Computed values

Calculations on Sc3InN4 [I4/mmm] (at 3 GPa) with r2SCAN yield a (V − V<sub>0</sub>)/V<sub>0</sub> of -1.419 %.